| formula | symmetry | functional | result |
|---|---|---|---|
| PdSbSe | P213 | r2SCAN meta-GGA | plasma frequency 2.92 eV; rms Fermi velocity 3.89 ×10⁵ m/s; resistivity times mean free path 25.8 ×10⁻¹⁶ Ω m² |
| La3CrIn3Ge2 | P-62m | r2SCAN meta-GGA | plasma frequency 2.04 eV; rms Fermi velocity 3.51 ×10⁵ m/s; resistivity times mean free path 44.0 ×10⁻¹⁶ Ω m²; lowest plasma frequency 1.77 eV; highest plasma frequency 2.48 eV; resistivity times mean free path along best axis 30.0 ×10⁻¹⁶ Ω m² |
| Ta3Mo2Ir | P4/mmm | r2SCAN meta-GGA | plasma frequency 4.31 eV; rms Fermi velocity 4.10 ×10⁵ m/s; resistivity times mean free path 12.7 ×10⁻¹⁶ Ω m²; lowest plasma frequency 3.75 eV; highest plasma frequency 4.56 eV; resistivity times mean free path along best axis 11.6 ×10⁻¹⁶ Ω m² |
| Sc4GeS3 | I4/mmm | r2SCAN meta-GGA | plasma frequency 4.54 eV; rms Fermi velocity 6.36 ×10⁵ m/s; resistivity times mean free path 15.6 ×10⁻¹⁶ Ω m²; lowest plasma frequency 4.27 eV; highest plasma frequency 4.67 eV; resistivity times mean free path along best axis 15.0 ×10⁻¹⁶ Ω m² |
| NbV5Mn6 | Cmmm | r2SCAN meta-GGA | plasma frequency 4.39 eV; rms Fermi velocity 4.05 ×10⁵ m/s; resistivity times mean free path 11.3 ×10⁻¹⁶ Ω m²; lowest plasma frequency 4.31 eV; highest plasma frequency 4.47 eV; resistivity times mean free path along best axis 10.9 ×10⁻¹⁶ Ω m² |
| LaPtAu4 | R3m | r2SCAN meta-GGA | plasma frequency 4.04 eV; rms Fermi velocity 4.70 ×10⁵ m/s; resistivity times mean free path 16.1 ×10⁻¹⁶ Ω m²; lowest plasma frequency 3.36 eV; highest plasma frequency 4.34 eV; resistivity times mean free path along best axis 14.4 ×10⁻¹⁶ Ω m² |
| Ta4Ni3Te16 | C2/m | r²SCAN+rVV10 | plasma frequency 1.80 eV; rms Fermi velocity 3.94 ×10⁵ m/s; resistivity times mean free path 66.0 ×10⁻¹⁶ Ω m²; lowest plasma frequency 0.51 eV; highest plasma frequency 2.96 eV; resistivity times mean free path along best axis 26.1 ×10⁻¹⁶ Ω m² |
| La4ZnTe3 | Cmmm | r²SCAN+rVV10 | plasma frequency 2.06 eV; rms Fermi velocity 3.39 ×10⁵ m/s; resistivity times mean free path 42.1 ×10⁻¹⁶ Ω m²; lowest plasma frequency 1.78 eV; highest plasma frequency 2.52 eV; resistivity times mean free path along best axis 31.3 ×10⁻¹⁶ Ω m² |
| Sc8Ge3PS4 | R-3m | r2SCAN meta-GGA | plasma frequency 3.07 eV; rms Fermi velocity 5.85 ×10⁵ m/s; resistivity times mean free path 31.4 ×10⁻¹⁶ Ω m²; lowest plasma frequency 3.04 eV; highest plasma frequency 3.08 eV; resistivity times mean free path along best axis 30.6 ×10⁻¹⁶ Ω m² |
| Sr3Pd2As4 | C2/m | r2SCAN meta-GGA | plasma frequency 3.09 eV; rms Fermi velocity 4.55 ×10⁵ m/s; resistivity times mean free path 26.8 ×10⁻¹⁶ Ω m²; lowest plasma frequency 1.67 eV; highest plasma frequency 4.13 eV; resistivity times mean free path along best axis 17.4 ×10⁻¹⁶ Ω m² |
| Y5Rh3 | P-1 | r2SCAN meta-GGA | plasma frequency 1.89 eV; rms Fermi velocity 2.07 ×10⁵ m/s; resistivity times mean free path 31.2 ×10⁻¹⁶ Ω m²; lowest plasma frequency 1.75 eV; highest plasma frequency 1.99 eV; resistivity times mean free path along best axis 28.6 ×10⁻¹⁶ Ω m² |
| CaCoPN | P4/nmm | r2SCAN meta-GGA | plasma frequency 2.89 eV; rms Fermi velocity 4.26 ×10⁵ m/s; resistivity times mean free path 25.7 ×10⁻¹⁶ Ω m²; lowest plasma frequency 2.46 eV; highest plasma frequency 3.08 eV; resistivity times mean free path along best axis 22.2 ×10⁻¹⁶ Ω m² |
| LaTi2Pt2 | I4/mmm | r2SCAN meta-GGA | plasma frequency 4.29 eV; rms Fermi velocity 4.23 ×10⁵ m/s; resistivity times mean free path 11.7 ×10⁻¹⁶ Ω m²; lowest plasma frequency 3.79 eV; highest plasma frequency 4.52 eV; resistivity times mean free path along best axis 10.7 ×10⁻¹⁶ Ω m² |
| NbRu3 | I4/mmm | r2SCAN meta-GGA | plasma frequency 7.12 eV; rms Fermi velocity 5.59 ×10⁵ m/s; resistivity times mean free path 5.73 ×10⁻¹⁶ Ω m²; lowest plasma frequency 7.03 eV; highest plasma frequency 7.28 eV; resistivity times mean free path along best axis 5.53 ×10⁻¹⁶ Ω m² |
| fcc Ce | - | r2SCAN meta-GGA | plasma frequency 4.69 eV; rms Fermi velocity 3.74 ×10⁵ m/s; resistivity times mean free path 9.46 ×10⁻¹⁶ Ω m² |
| BaIr6In12 | R-3m | r2SCAN meta-GGA | plasma frequency 3.25 eV; rms Fermi velocity 5.22 ×10⁵ m/s; resistivity times mean free path 26.0 ×10⁻¹⁶ Ω m²; lowest plasma frequency 3.02 eV; highest plasma frequency 3.36 eV; resistivity times mean free path along best axis 24.7 ×10⁻¹⁶ Ω m² |